formula & space group & case & method & remark & result \\
\hline
Sr4SbBr5 & Immm & - & r2SCAN+rVV10 with independent particles and HSE06's gap, at long wavelengths & - & zero-frequency birefringence at the independent-particle level 0.068; long-wavelength refractive index (IPA) 2.03 \\
Li2CuAlSi2 & P-4m2 & - & r2SCAN meta-GGA & - & electrical resistivity of a square nanowire 8 nm wide at room temperature (r2SCAN) 24.5 uOhm cm \\
Hg2As3I & C2/c & - & r2SCAN+rVV10 & - & lowest optical phonon frequency ω_opt(Γ) 30 cm⁻¹; highest optical phonon frequency for q → 0 including the nonanalytic term 260 cm⁻¹; mean infrared-active phonon frequency 62 cm⁻¹ \\
Mg4BeSi10O25 & Ccc2 & - & r2SCAN meta-GGA & without LO-TO splitting & highest optical phonon frequency at Γ 1256 cm⁻¹ \\
Zr5Rh3H & P63/mcm & - & a learned potential, Reuss's bound at 300 K, on a structure that the potential relaxed and DFT didn't & - & Reuss bulk modulus at room temperature from a machine-learning interatomic potential 150.8 GPa \\
Ba5Mg44P10 & Cmmm & wavelength: 800, thickness: 10 & r2SCAN, from the optical spectrum & - & ωp,intra 4.14 eV \\
Pb4AlSb3O13 & R3m & - & r2SCAN meta-GGA & - & total magnetic moment per atom 0.0 μB/atom \\
CaHSeI & C2/m & - & r2SCAN+rVV10 & - & modulus of rigidity (G) 10.1 GPa; Young's modulus (Y) 25.6 GPa \\
Rb2MnBr4 & I4/mmm & - & r2SCAN+U+rVV10 & - & total magnetic moment per atom 0.0 μB/atom \\
delafossite LaCuO2 & - & - & r2SCAN meta-GGA & - & ΔHf -2.5 eV per atom \\
Li2TmTl5 & P4/mmm & - & r2SCAN meta-GGA & - & density 10.68 g/cm³; signed distance to the hull of all other phases (positive above) 33 meV per atom; DOS(EF) 0.41 per eV per atom \\
PbI2 & P42/nmc & - & r2SCAN+rVV10 & - & total magnetic moment per atom 0.0 μB/atom \\